Relaxed structures from a DFT study of an adatom of vanadium on free-standing monolayer 2H-WS2

They can include metastable forms and reference structures, such as a clean host or a free molecule. Learned potentials proposed many of the starting structures, and made any amorphous part.

A slab (S72VW36, charge -2, net moment 5 μB), relaxed in r2SCAN+rVV10:
109
Lattice="19.0199 0 0 -9.5099 16.4717 0 0 0 19" pbc="T T F"
S -0.002 1.816 7.226
S 3.167 1.825 7.215
S 6.337 1.828 7.209
S 9.512 1.828 7.208
S 12.682 1.824 7.215
S 15.85 1.816 7.226
S -1.586 4.567 7.213
S 1.583 4.571 7.212
S 4.754 4.575 7.208
S 7.924 4.578 7.208
S 11.094 4.575 7.208
S 14.266 4.571 7.212
S -3.173 7.319 7.21
S 0.001 7.319 7.21
S 3.172 7.323 7.212
S 6.342 7.325 7.215
S 9.506 7.325 7.215
S 12.677 7.323 7.212
S -4.762 10.069 7.214
S -1.586 10.067 7.21
S 1.591 10.069 7.214
S 4.765 10.073 7.226
S 7.924 10.073 7.232
S 11.084 10.073 7.227
S -6.352 12.816 7.227
S -3.175 12.811 7.212
S 0.003 12.811 7.212
S 3.181 12.816 7.227
S -7.932 15.552 7.233
S -4.761 15.556 7.215
S -1.586 15.556 7.208
S 1.59 15.556 7.215
S 4.761 15.552 7.232
S 6.358 12.821 7.266
S 9.49 12.822 7.265
S 7.925 15.534 7.265
W 0.004 -0.001 8.801
W 3.171 0 8.781
W 12.678 -0.001 8.781
W 15.844 -0.001 8.801
W 1.587 2.745 8.776
W 4.754 2.746 8.769
W 7.924 2.745 8.766
W 11.094 2.746 8.769
W 14.262 2.745 8.776
W 17.434 2.743 8.784
W -3.169 5.489 8.77
W -0.002 5.489 8.77
W 3.17 5.489 8.769
W 6.338 5.489 8.769
W 9.511 5.489 8.769
W 12.678 5.489 8.769
W -4.756 8.237 8.77
W -1.586 8.235 8.768
W 1.584 8.237 8.77
W 4.755 8.233 8.776
W 7.924 8.235 8.781
W 11.094 8.233 8.777
W -3.172 10.979 8.771
W 0.001 10.979 8.771
W 3.17 10.981 8.784
W 6.342 10.976 8.801
W 9.507 10.976 8.801
W 12.678 10.981 8.784
W -7.923 13.73 8.801
W -4.754 13.727 8.777
W -1.586 13.726 8.769
W 1.583 13.727 8.776
W 4.751 13.73 8.801
W 7.924 13.726 8.837
W -3.169 16.47 8.769
W -0.002 16.47 8.769
S 0.006 1.844 10.349
S 3.175 1.834 10.336
S 6.34 1.83 10.326
S 9.508 1.83 10.327
S 12.673 1.834 10.336
S 15.842 1.844 10.349
S -1.586 4.579 10.334
S 1.584 4.578 10.331
S 4.755 4.574 10.33
S 7.924 4.574 10.326
S 11.093 4.574 10.33
S 14.264 4.578 10.331
S -3.171 7.32 10.328
S -0.001 7.32 10.329
S 3.166 7.318 10.331
S 6.338 7.313 10.336
S 9.51 7.313 10.336
S 12.682 7.318 10.331
S -4.752 10.063 10.335
S -1.586 10.065 10.329
S 1.58 10.063 10.334
S 4.745 10.052 10.349
S 11.104 10.052 10.349
S -6.324 12.809 10.349
S -3.167 12.809 10.332
S -0.004 12.809 10.331
S 3.153 12.809 10.349
S -4.749 15.559 10.336
S -1.585 15.557 10.33
S 1.577 15.558 10.336
S 7.924 10.053 10.362
S 6.278 12.775 10.444
S 9.57 12.776 10.443
S -7.915 15.562 10.362
S 4.744 15.562 10.362
S 7.924 15.626 10.443
V 7.923 13.726 11.792

A slab (S72VW36, charge -2, net moment 5 μB), relaxed in HSE06:
109
Lattice="18.9535 0 0 -9.4768 16.4142 0 0 0 19" pbc="T T F"
S 3.152 1.819 7.235
S 6.312 1.824 7.214
S 9.477 1.824 7.207
S 12.642 1.823 7.214
S 15.802 1.819 7.235
S -1.578 4.544 7.226
S 1.579 4.543 7.226
S 4.735 4.554 7.214
S 7.895 4.558 7.207
S 11.059 4.558 7.207
S 14.218 4.554 7.214
S -3.157 7.291 7.21
S 0 7.286 7.213
S 3.158 7.29 7.21
S 6.319 7.295 7.207
S 9.477 7.298 7.207
S 12.636 7.294 7.207
S -4.741 10.034 7.21
S -1.581 10.029 7.208
S 1.582 10.03 7.208
S 4.741 10.034 7.21
S 7.901 10.035 7.214
S 11.054 10.036 7.214
S -6.331 12.775 7.226
S -3.166 12.771 7.213
S 0 12.769 7.208
S 3.167 12.77 7.213
S 6.331 12.775 7.227
S 9.477 12.775 7.235
S -4.752 15.509 7.227
S -1.583 15.503 7.21
S 1.585 15.503 7.21
S 4.753 15.509 7.226
S 0 1.801 7.264
S -7.916 15.514 7.264
S 7.918 15.512 7.264
W 0 0 8.829
W 3.161 0.004 8.798
W 6.32 0.002 8.771
W 9.477 0 8.763
W 12.635 0.001 8.771
W 15.794 0.003 8.798
W 1.583 2.734 8.798
W 4.741 2.736 8.777
W 7.898 2.735 8.763
W 11.056 2.735 8.763
W 14.213 2.737 8.776
W 17.37 2.735 8.797
W 0.001 5.468 8.778
W 3.161 5.471 8.771
W 6.318 5.472 8.763
W 9.477 5.471 8.76
W 12.636 5.472 8.763
W 15.793 5.472 8.771
W -4.738 8.207 8.763
W -1.578 8.206 8.764
W 1.579 8.206 8.764
W 4.739 8.207 8.763
W 7.897 8.207 8.763
W 11.058 8.207 8.763
W -6.318 10.941 8.771
W -3.159 10.944 8.764
W 0 10.943 8.761
W 3.16 10.944 8.764
W 6.319 10.94 8.771
W 9.477 10.94 8.777
W -4.741 13.679 8.778
W -1.581 13.678 8.764
W 1.581 13.678 8.764
W 4.741 13.68 8.778
W 7.9 13.675 8.798
W 11.054 13.676 8.798
S 6.326 1.826 10.326
S 9.477 1.824 10.318
S 12.629 1.826 10.326
S -1.586 4.574 10.338
S 1.587 4.574 10.339
S 4.744 4.564 10.326
S 7.899 4.559 10.316
S 11.056 4.56 10.316
S 14.209 4.565 10.326
S -3.158 7.299 10.321
S 0 7.3 10.323
S 3.16 7.298 10.321
S 6.319 7.295 10.318
S 9.477 7.294 10.316
S 12.636 7.294 10.318
S -4.735 10.029 10.32
S -1.579 10.03 10.317
S 1.58 10.031 10.317
S 4.735 10.029 10.321
S 7.896 10.022 10.326
S 11.058 10.023 10.326
S -6.308 12.753 10.339
S -3.154 12.764 10.323
S 0 12.766 10.317
S 3.156 12.764 10.323
S 6.309 12.753 10.339
S -4.722 15.5 10.338
S -1.576 15.5 10.321
S 1.577 15.501 10.32
S 4.723 15.501 10.339
S 3.172 1.83 10.353
S 15.782 1.831 10.353
S 0 1.9 10.441
S 9.477 12.752 10.353
S -7.831 15.465 10.44
S 7.832 15.464 10.441
V 0.001 0 11.793

A slab (S72VW36, charge +1, net moment 4 μB), relaxed in HSE06:
109
Lattice="18.9535 0 0 -9.4768 16.4142 0 0 0 19" pbc="T T F"
S 9.474 1.824 7.15
S 7.894 4.557 7.15
S 11.053 4.558 7.147
S -3.16 7.295 7.144
S 0.001 7.292 7.149
S 6.317 7.292 7.15
S 9.474 7.293 7.147
S 12.633 7.293 7.144
S -4.739 10.03 7.144
S -1.578 10.031 7.144
S 1.582 10.032 7.148
S -3.161 12.769 7.15
S 0.002 12.769 7.148
S -0.001 1.819 7.191
S 3.157 1.822 7.172
S 6.313 1.824 7.158
S 12.634 1.824 7.154
S 15.789 1.823 7.163
S -1.582 4.559 7.156
S 1.581 4.553 7.163
S 4.737 4.554 7.158
S 14.212 4.557 7.15
S 3.16 7.293 7.151
S 4.74 10.031 7.151
S 7.897 10.029 7.154
S 11.053 10.029 7.15
S -6.32 12.765 7.156
S 3.166 12.771 7.155
S 6.325 12.769 7.166
S 9.474 12.762 7.163
S -7.902 15.504 7.191
S -4.743 15.506 7.163
S -1.581 15.504 7.151
S 1.581 15.504 7.151
S 4.745 15.507 7.166
S 7.905 15.507 7.197
W 0.005 0.003 8.747
W 3.168 0.004 8.737
W 6.321 0 8.716
W 9.476 0.001 8.709
W 12.631 0.002 8.715
W 15.784 0.017 8.734
W 1.588 2.742 8.736
W 4.74 2.736 8.725
W 7.897 2.736 8.711
W 11.052 2.737 8.709
W 14.208 2.74 8.717
W 17.355 2.747 8.724
W -0.002 5.473 8.715
W 3.161 5.474 8.715
W 6.318 5.471 8.711
W 9.475 5.47 8.706
W 12.631 5.472 8.705
W 15.789 5.476 8.708
W -1.58 8.208 8.704
W 1.58 8.208 8.707
W 4.739 8.206 8.709
W 7.897 8.203 8.709
W 11.055 8.203 8.705
W 14.213 8.206 8.702
W -3.158 10.941 8.704
W 0.001 10.943 8.704
W 3.16 10.943 8.709
W 6.318 10.937 8.715
W 9.477 10.934 8.718
W 12.637 10.936 8.708
W -4.738 13.676 8.715
W -1.578 13.678 8.707
W 1.58 13.679 8.709
W 4.741 13.68 8.722
W 7.907 13.661 8.734
W 11.056 13.656 8.725
S 3.168 1.829 10.293
S 6.326 1.823 10.276
S 9.476 1.824 10.268
S 12.625 1.827 10.272
S 15.778 1.841 10.287
S -0.014 1.881 10.305
S -1.59 4.579 10.274
S 1.583 4.579 10.28
S 4.742 4.566 10.276
S 7.899 4.56 10.268
S 11.053 4.561 10.265
S 14.207 4.569 10.268
S -3.162 7.301 10.263
S -0.002 7.302 10.266
S 3.159 7.301 10.269
S 6.318 7.294 10.268
S 9.477 7.291 10.265
S 12.635 7.295 10.263
S -4.735 10.025 10.263
S -1.579 10.031 10.262
S 1.578 10.032 10.265
S 4.735 10.026 10.27
S 7.895 10.019 10.272
S 11.061 10.019 10.269
S -6.306 12.747 10.275
S 9.483 12.744 10.288
S -3.154 12.761 10.266
S 0 12.765 10.265
S 3.155 12.764 10.271
S 6.311 12.751 10.281
S -7.856 15.461 10.306
S -4.72 15.496 10.28
S -1.574 15.499 10.269
S 1.574 15.501 10.27
S 4.722 15.504 10.281
S 7.866 15.484 10.304
V 0.032 0.02 11.856

A slab (S72VW36, net moment 5 μB), relaxed in HSE06:
109
Lattice="18.9535 0 0 -9.4768 16.4142 0 0 0 19" pbc="T T F"
S -1.58 10.03 7.248
S 1.58 10.03 7.248
S 0 12.767 7.248
S 0 1.801 7.317
S 3.158 1.823 7.274
S 6.315 1.824 7.257
S 9.477 1.824 7.25
S 12.639 1.824 7.257
S 15.796 1.823 7.274
S -1.579 4.551 7.266
S 1.579 4.551 7.266
S 4.738 4.555 7.257
S 7.897 4.559 7.251
S 11.057 4.559 7.251
S 14.216 4.555 7.257
S -3.159 7.293 7.251
S 0 7.289 7.253
S 3.159 7.293 7.251
S 6.319 7.294 7.25
S 9.477 7.295 7.251
S 12.635 7.294 7.25
S -4.74 10.031 7.251
S 4.74 10.031 7.251
S 7.9 10.033 7.257
S 11.054 10.033 7.257
S -6.324 12.77 7.266
S -3.163 12.769 7.253
S 3.164 12.769 7.254
S 6.325 12.77 7.266
S 9.477 12.767 7.274
S -7.916 15.512 7.317
S -4.745 15.505 7.266
S -1.581 15.502 7.251
S 1.581 15.502 7.251
S 4.746 15.505 7.266
S 7.916 15.513 7.317
W 3.174 0.009 8.839
W 6.323 -0.001 8.815
W 9.477 -0.001 8.808
W 12.631 -0.001 8.815
W 15.781 0.009 8.839
W 1.596 2.743 8.839
W 4.743 2.738 8.824
W 7.899 2.736 8.81
W 11.055 2.736 8.81
W 14.211 2.738 8.824
W 17.359 2.742 8.839
W -3.161 5.475 8.815
W 0 5.472 8.821
W 3.161 5.475 8.815
W 6.32 5.472 8.81
W 9.477 5.471 8.808
W 12.634 5.472 8.81
W -4.738 8.206 8.808
W -1.579 8.208 8.808
W 1.58 8.208 8.808
W 4.739 8.206 8.808
W 7.897 8.205 8.81
W 11.057 8.205 8.81
W -6.315 10.938 8.815
W -3.158 10.942 8.808
W 0 10.942 8.805
W 3.158 10.942 8.808
W 6.316 10.938 8.815
W 9.477 10.937 8.824
W -4.737 13.677 8.821
W -1.578 13.677 8.808
W 1.579 13.677 8.808
W 4.737 13.677 8.821
W 7.899 13.661 8.839
W 11.055 13.661 8.839
W 0 -0.001 8.89
S 3.175 1.832 10.397
S 6.328 1.824 10.374
S 9.477 1.823 10.367
S 12.626 1.824 10.374
S 15.779 1.832 10.397
S -1.587 4.579 10.383
S 1.588 4.579 10.383
S 4.744 4.567 10.374
S 7.9 4.56 10.367
S 11.054 4.56 10.367
S 14.21 4.567 10.374
S -3.159 7.301 10.368
S 0 7.302 10.369
S 3.16 7.301 10.368
S 6.318 7.295 10.367
S 9.477 7.292 10.367
S 12.636 7.295 10.367
S -4.733 10.026 10.368
S -1.578 10.031 10.365
S 1.578 10.031 10.365
S 4.734 10.026 10.368
S 7.894 10.021 10.374
S 11.061 10.021 10.374
S -6.304 12.749 10.383
S 6.305 12.749 10.383
S 9.477 12.748 10.397
S -3.152 12.762 10.369
S 0 12.764 10.365
S 3.153 12.762 10.369
S -4.716 15.499 10.383
S -1.573 15.499 10.368
S 1.574 15.499 10.368
S 4.717 15.499 10.383
S 0 1.914 10.461
S -7.818 15.456 10.461
S 7.819 15.456 10.461
V 0.001 -0.001 11.752

A slab (S72VW36, charge +2, net moment 3 μB), relaxed in rev-vdW-DF2:
109
Lattice="19.0394 0 0 -9.5197 16.4886 0 0 0 19" pbc="T T F"
S 0.004 1.822 7.2
S 3.176 1.831 7.185
S 6.348 1.832 7.174
S 9.52 1.832 7.174
S 12.692 1.83 7.185
S 15.864 1.822 7.2
S -1.586 4.57 7.187
S 1.588 4.577 7.181
S 4.762 4.579 7.176
S 7.934 4.579 7.174
S 11.106 4.579 7.176
S 14.279 4.577 7.181
S -3.174 7.327 7.179
S 0.003 7.327 7.179
S 3.177 7.328 7.181
S 6.349 7.326 7.185
S 9.518 7.326 7.184
S 12.691 7.328 7.18
S -4.767 10.08 7.186
S -1.585 10.078 7.179
S 1.596 10.081 7.187
S 4.771 10.078 7.201
S 7.933 10.07 7.195
S 11.096 10.078 7.2
S -6.352 12.832 7.2
S -3.174 12.827 7.181
S 0.003 12.827 7.181
S 3.181 12.832 7.201
S 6.345 12.823 7.219
S 9.523 12.823 7.219
S -7.927 15.575 7.195
S -4.759 15.574 7.185
S -1.586 15.574 7.176
S 1.587 15.575 7.185
S 4.755 15.575 7.196
S 7.934 15.575 7.219
W 3.185 0.006 8.771
W 6.351 0.004 8.755
W 9.517 0.004 8.755
W 12.683 0.006 8.771
W -1.586 2.743 8.772
W 4.766 2.749 8.755
W 7.934 2.747 8.751
W 11.102 2.749 8.755
W 1.595 2.751 8.765
W 14.273 2.751 8.765
W 0.003 5.494 8.757
W 3.177 5.494 8.755
W 6.349 5.49 8.755
W 9.519 5.49 8.755
W 12.691 5.494 8.755
W 15.865 5.494 8.757
W -1.586 8.244 8.754
W 1.59 8.243 8.758
W 4.762 8.236 8.765
W 7.934 8.231 8.771
W 11.106 8.235 8.764
W 14.278 8.243 8.757
W -3.173 10.994 8.757
W 0.002 10.994 8.758
W 3.178 10.994 8.773
W 6.363 10.97 8.789
W 9.505 10.97 8.788
W 12.69 10.994 8.772
W -4.752 13.745 8.765
W -1.586 13.743 8.755
W 1.581 13.745 8.765
W 7.934 13.74 8.765
W -7.921 13.764 8.788
W 4.75 13.765 8.789
W -9.492 16.486 8.788
W 6.321 16.486 8.789
S 0.014 1.849 10.348
S 3.187 1.843 10.34
S 6.352 1.834 10.332
S 9.516 1.834 10.332
S 12.681 1.844 10.34
S 15.855 1.85 10.348
S -1.586 4.585 10.337
S 1.591 4.586 10.335
S 4.763 4.578 10.332
S 7.934 4.574 10.331
S 11.105 4.578 10.332
S 14.276 4.586 10.335
S -3.172 7.328 10.331
S 0 7.328 10.331
S 3.171 7.321 10.336
S 6.344 7.31 10.34
S 9.524 7.31 10.34
S 12.697 7.321 10.335
S -4.755 10.073 10.337
S -1.586 10.075 10.331
S 1.583 10.073 10.337
S 4.752 10.056 10.349
S 11.116 10.056 10.348
S -6.324 12.826 10.348
S -3.165 12.824 10.335
S -0.007 12.824 10.336
S 3.153 12.826 10.349
S -4.742 15.577 10.34
S -1.586 15.575 10.332
S 1.571 15.578 10.341
S 7.934 10.041 10.366
S 6.317 12.806 10.365
S 9.552 12.806 10.364
S -7.902 15.589 10.365
S 4.731 15.59 10.366
S 7.934 15.608 10.365
V 7.935 13.74 11.826

A slab (S72VW36, charge +1, net moment 4 μB), relaxed in rev-vdW-DF2:
109
Lattice="19.0394 0 0 -9.5197 16.4886 0 0 0 19" pbc="T T F"
S 3.176 1.838 7.217
S 6.347 1.836 7.204
S 9.52 1.835 7.197
S 12.692 1.836 7.204
S 15.863 1.838 7.217
S -1.587 4.567 7.225
S 1.587 4.567 7.225
S 4.762 4.581 7.21
S 7.934 4.585 7.201
S 11.105 4.584 7.201
S 14.278 4.581 7.209
S -3.174 7.324 7.208
S 0 7.315 7.214
S 3.174 7.324 7.208
S 6.349 7.331 7.205
S 9.52 7.333 7.205
S 12.69 7.331 7.205
S -4.763 10.076 7.207
S -1.587 10.071 7.204
S 1.587 10.071 7.204
S 4.763 10.076 7.207
S 7.938 10.082 7.216
S 11.102 10.082 7.216
S -6.354 12.827 7.223
S -3.177 12.824 7.206
S 0 12.821 7.199
S 3.177 12.824 7.206
S 6.354 12.827 7.223
S 9.52 12.829 7.232
S -4.758 15.574 7.211
S -1.586 15.572 7.198
S 1.586 15.572 7.198
S 4.758 15.574 7.211
S 0 1.813 7.265
S -7.939 15.578 7.254
S 7.939 15.578 7.254
W 3.198 0.017 8.797
W 6.355 0.003 8.78
W 9.52 0.002 8.773
W 12.684 0.003 8.78
W 15.842 0.017 8.797
W 1.611 2.742 8.811
W 17.428 2.742 8.811
W 4.77 2.753 8.791
W 7.937 2.752 8.776
W 11.103 2.752 8.776
W 14.27 2.753 8.791
W 0 5.488 8.799
W 3.179 5.497 8.789
W 6.351 5.499 8.781
W 9.52 5.499 8.778
W 12.688 5.499 8.781
W 15.861 5.497 8.789
W -1.587 8.241 8.783
W 1.587 8.241 8.783
W 4.761 8.243 8.782
W 7.934 8.244 8.785
W 11.105 8.244 8.785
W 14.278 8.243 8.782
W -6.344 10.988 8.79
W -3.172 10.99 8.78
W 0 10.99 8.777
W 3.172 10.99 8.781
W 6.345 10.988 8.791
W 9.52 10.991 8.802
W -4.757 13.741 8.79
W -1.585 13.74 8.776
W 1.585 13.74 8.776
W 4.757 13.741 8.79
W 7.932 13.73 8.817
W 11.108 13.73 8.817
W 9.52 16.476 8.833
S 3.202 1.838 10.382
S 6.362 1.834 10.358
S 9.52 1.833 10.351
S 12.678 1.834 10.358
S 15.837 1.838 10.382
S 0 1.889 10.428
S -1.6 4.591 10.374
S 1.6 4.591 10.374
S 4.771 4.587 10.363
S 7.937 4.581 10.355
S 11.102 4.581 10.355
S 14.268 4.587 10.363
S -3.176 7.331 10.361
S 0 7.33 10.362
S 3.176 7.331 10.361
S 6.348 7.328 10.359
S 9.52 7.326 10.359
S 12.692 7.328 10.359
S -4.754 10.071 10.36
S -1.585 10.075 10.356
S 1.585 10.075 10.356
S 4.754 10.071 10.36
S 7.928 10.068 10.368
S 11.111 10.068 10.368
S -6.328 12.808 10.373
S -3.165 12.822 10.357
S 0 12.823 10.351
S 3.165 12.822 10.357
S 6.328 12.808 10.373
S 9.52 12.813 10.39
S -7.859 15.555 10.406
S -4.733 15.573 10.365
S -1.579 15.572 10.352
S 1.579 15.572 10.352
S 4.733 15.573 10.365
S 7.859 15.555 10.406
V 9.522 16.444 11.803

A slab (S72VW36, net moment 5 μB), relaxed in rev-vdW-DF2:
109
Lattice="19.0394 0 0 -9.5197 16.4886 0 0 0 19" pbc="T T F"
S 6.344 1.833 7.249
S 9.52 1.833 7.243
S 12.696 1.833 7.249
S 4.759 4.577 7.248
S 7.933 4.58 7.243
S 11.107 4.58 7.243
S 14.28 4.577 7.249
S -3.173 7.327 7.243
S 0 7.324 7.245
S 3.173 7.327 7.243
S 6.347 7.328 7.243
S 9.52 7.329 7.243
S 12.692 7.328 7.243
S -4.761 10.077 7.243
S -1.587 10.076 7.241
S 1.587 10.076 7.241
S 4.761 10.077 7.243
S 7.936 10.079 7.249
S 11.104 10.079 7.249
S -3.177 12.827 7.246
S 0 12.825 7.241
S 3.177 12.827 7.246
S -1.587 15.573 7.243
S 1.588 15.573 7.243
S 0 1.814 7.299
S 3.174 1.832 7.26
S 15.866 1.832 7.26
S -1.586 4.574 7.255
S 1.586 4.574 7.254
S -6.351 12.828 7.255
S 6.351 12.828 7.255
S 9.52 12.824 7.26
S -7.949 15.582 7.299
S -4.765 15.575 7.255
S 4.765 15.575 7.255
S 7.949 15.582 7.299
W 3.187 0.01 8.843
W 6.351 0 8.823
W 9.52 0 8.818
W 12.688 0 8.824
W 15.852 0.009 8.843
W 7.935 2.749 8.82
W 11.105 2.749 8.82
W 1.602 2.755 8.843
W 4.763 2.75 8.831
W 14.276 2.75 8.832
W 17.438 2.755 8.843
W -3.175 5.5 8.823
W 0 5.497 8.829
W 3.175 5.5 8.823
W 6.348 5.497 8.82
W 9.52 5.496 8.818
W 12.692 5.497 8.82
W -4.76 8.244 8.818
W -1.587 8.245 8.818
W 1.587 8.245 8.818
W 4.76 8.244 8.817
W 7.933 8.243 8.82
W 11.107 8.243 8.82
W -6.344 10.989 8.823
W -3.172 10.992 8.818
W 0 10.992 8.816
W 3.172 10.992 8.818
W 6.344 10.989 8.823
W 9.52 10.989 8.831
W -4.759 13.74 8.829
W -1.586 13.74 8.818
W 1.586 13.74 8.818
W 4.759 13.74 8.829
W 7.935 13.724 8.843
W 11.105 13.724 8.843
W 0 0 8.882
S 3.186 1.839 10.42
S 6.355 1.833 10.4
S 9.52 1.832 10.395
S 12.685 1.833 10.4
S 15.854 1.839 10.42
S -1.594 4.599 10.408
S 1.595 4.599 10.407
S 4.765 4.587 10.4
S 7.935 4.581 10.394
S 11.105 4.581 10.395
S 14.275 4.587 10.4
S -3.174 7.334 10.395
S 0 7.334 10.396
S 3.174 7.334 10.395
S 6.346 7.329 10.394
S 9.52 7.326 10.394
S 12.693 7.329 10.394
S -4.755 10.073 10.395
S -1.585 10.077 10.392
S 1.585 10.077 10.392
S 4.756 10.073 10.395
S 7.93 10.069 10.4
S 11.11 10.069 10.4
S -6.334 12.808 10.408
S -3.168 12.821 10.396
S 0 12.823 10.393
S 3.168 12.821 10.396
S 6.334 12.808 10.408
S 9.52 12.81 10.42
S -4.74 15.57 10.408
S -1.581 15.571 10.395
S 1.581 15.57 10.395
S 4.74 15.57 10.408
S 0 1.918 10.48
S -7.858 15.53 10.48
S 7.859 15.529 10.48
V 0.002 -0.001 11.759

A slab (S72VW36, charge -1, net moment 6 μB), relaxed in rev-vdW-DF2:
109
Lattice="19.0394 0 0 -9.5197 16.4886 0 0 0 19" pbc="T T F"
S 3.169 1.828 7.236
S 6.343 1.833 7.217
S 9.522 1.832 7.212
S 12.7 1.833 7.218
S 15.873 1.829 7.237
S -1.585 4.57 7.228
S 1.585 4.57 7.227
S 4.758 4.575 7.217
S 7.933 4.579 7.211
S 11.108 4.58 7.212
S 14.282 4.576 7.218
S -3.173 7.326 7.214
S 0 7.323 7.218
S 3.172 7.325 7.214
S 6.346 7.327 7.213
S 9.52 7.329 7.212
S 12.693 7.328 7.213
S -4.762 10.078 7.214
S -1.587 10.076 7.212
S 1.587 10.076 7.212
S 4.761 10.078 7.214
S 7.935 10.079 7.218
S 11.103 10.079 7.217
S -6.354 12.83 7.226
S -3.178 12.827 7.217
S 0.001 12.825 7.211
S 3.178 12.827 7.217
S 6.354 12.83 7.228
S 9.519 12.829 7.236
S -4.768 15.576 7.226
S -1.588 15.573 7.213
S 1.591 15.574 7.213
S 4.771 15.576 7.227
S 0 1.806 7.268
S -7.954 15.583 7.267
S 7.955 15.584 7.268
W 6.351 0.002 8.793
W 12.691 0.002 8.794
W 15.863 -0.001 8.818
W 7.934 2.748 8.787
W 11.109 2.749 8.788
W -1.588 2.752 8.818
W 1.589 2.752 8.817
W 4.767 2.75 8.797
W 14.276 2.752 8.798
W -3.176 5.499 8.794
W 0 5.495 8.8
W 3.176 5.497 8.794
W 6.346 5.494 8.788
W 9.52 5.495 8.786
W 12.694 5.495 8.788
W -4.758 8.246 8.787
W -1.588 8.246 8.788
W 1.587 8.246 8.788
W 4.757 8.245 8.787
W 7.933 8.244 8.788
W 11.105 8.244 8.788
W -3.173 10.991 8.788
W 0 10.993 8.786
W 3.172 10.991 8.788
W 6.346 10.988 8.794
W 9.519 10.984 8.798
W 12.692 10.988 8.793
W -7.93 13.735 8.817
W -4.762 13.741 8.799
W -1.585 13.741 8.788
W 1.585 13.741 8.788
W 4.761 13.742 8.8
W 7.93 13.736 8.818
W -6.341 16.487 8.816
W 0.001 16.486 8.786
W 0.001 -0.002 8.86
S 3.183 1.836 10.39
S 6.354 1.835 10.368
S 9.521 1.832 10.362
S 12.688 1.835 10.369
S 15.859 1.836 10.392
S -1.593 4.598 10.381
S 1.593 4.597 10.381
S 4.765 4.583 10.369
S 7.935 4.58 10.361
S 11.105 4.581 10.361
S 14.275 4.585 10.37
S -3.174 7.333 10.365
S 0 7.334 10.366
S 3.173 7.332 10.364
S 6.346 7.327 10.362
S 9.519 7.325 10.362
S 12.693 7.328 10.362
S -4.757 10.074 10.364
S -1.585 10.078 10.363
S 1.585 10.077 10.362
S 4.755 10.073 10.364
S 7.931 10.068 10.369
S 11.107 10.069 10.369
S -6.334 12.809 10.38
S -3.169 12.822 10.365
S 0 12.823 10.362
S 3.169 12.822 10.365
S 6.334 12.809 10.381
S 9.52 12.813 10.391
S -4.739 15.569 10.379
S -1.581 15.571 10.364
S 1.584 15.571 10.364
S 4.742 15.57 10.381
S 0.001 1.906 10.47
S -7.867 15.533 10.468
S 7.869 15.534 10.47
V -9.516 16.485 11.789
